First-principles data

Q: What does r2SCAN+rVV10 give for a sheet of Mg₂MnCl₆ (C2/m) (2-layer slab)?
A: The cleavage energy is 0.20 J/m2.

Q: What does rVV10 give for a sheet of ZrSnS₄ (Pmc2₁) (1 ML)?
A: The cleavage energy is 0.34 J/m2.

Task: estimate the r2SCAN+rVV10 result for a sheet of Lu2PbCl2 (R-3m) (1 layer).
Answer: cleavage energy 0.22 J/m2

Task: estimate the rVV10 result for a sheet of NiSe2 (P-3m1) (1 layer).
Answer: cleavage energy 0.66 J/m2

Task: estimate the vdW-DF3-opt2 result for a sheet of Ta₃CSe₃ (R3̄) (1 ML).
Answer: cleavage energy 0.38 J/m2

Q: What does PET-OMAD-S+D3(BJ) (machine-learned potential) give for a sheet of Ga₂TeSe (C2/m) (1 ML)?
A: The cleavage energy is 0.47 J/m2.

Q: What does PET-OMAD-S+D3(BJ) (machine-learned potential) give for a sheet of Hf₂ZrSe₆ (C2/m) (2-layer slab)?
A: The cleavage energy is 0.77 J/m2.

Task: estimate the r2SCAN+rVV10 result for a sheet of Sn₂Te₂Se (R3̄m) (1 ML).
Answer: cleavage energy 0.33 J/m2

Q: What does rVV10 give for a sheet of PbAt₂ (R3̄m) (2-layer slab)?
A: The cleavage energy is 0.29 J/m2.

Q: What does rVV10 give for a sheet of Te₂Se (P6₃mc) (2-layer slab)?
A: The cleavage energy is 0.51 J/m2.

Q: What does r2SCAN+rVV10 give for a sheet of LiCrBr₄ (P2/m) (3-layer slab)?
A: The cleavage energy is 0.24 J/m2.

Q: What does r2SCAN+D3(BJ) give for a sheet of HfTiS₂Se₂ (Pm) (2-layer slab)?
A: The cleavage energy is 0.37 J/m2.

Q: What does r2SCAN+D3(BJ) give for a sheet of SbSeCl (C2/m) (1 ML)?
A: The cleavage energy is 0.26 J/m2.

Task: estimate the PET-OMat-S+D3(BJ) (machine-learned potential) result for a sheet of HfSSe (Cm) (1 ML).
Answer: cleavage energy 0.40 J/m2

Task: estimate the rVV10 result for a sheet of C₃NH₅Br (P1̄) (2-layer slab).
Answer: cleavage energy 0.37 J/m2

Task: estimate the rev-vdW-DF2 result for a sheet of 2H-CdI₂ (P3̄m1) (2-layer slab).
Answer: cleavage energy 0.22 J/m2

Task: estimate the r2SCAN+D3(BJ) result for a sheet of Sn₃PtS₈ (R3̄m) (2-layer slab).
Answer: cleavage energy 0.31 J/m2

Q: What does r2SCAN+D3(BJ) give for a sheet of Sb₂S₃ (P2₁/c) (1 ML)?
A: The cleavage energy is 0.34 J/m2.

Q: What does r2SCAN+D3(BJ)-ATM give for a sheet of Mo2S3Te (C2/m) (2 layers)?
A: The cleavage energy is 0.32 J/m2.

Q: What does HSE06+D3 give for a sheet of Hf2S3Te (C2/m) (3 layers)?
A: The cleavage energy is 0.26 J/m2.

Task: estimate the r2SCAN+D3(BJ) result for a sheet of BiSb₃Se₄Te₂ (Cm) (2-layer slab).
Answer: cleavage energy 0.31 J/m2

Q: What does rVV10 give for a sheet of YInI₆ (C2) (3-layer slab)?
A: The cleavage energy is 0.26 J/m2.

Task: estimate the SevenNet-0+D3(BJ) (machine-learned potential) result for a sheet of LaTlI (P-3m1) (1 layer).
Answer: cleavage energy 0.25 J/m2

Q: What does r2SCAN+D3(BJ) give for a sheet of In2TeSe (Cm) (2 layers)?
A: The cleavage energy is 0.37 J/m2.